We ran r2SCAN on orthorhombic ZrSc2N3 (space group Immm, no. 71) (anion: N) and found that its hydrolysis energy (forming NH3) is -1.45 eV per H₂O.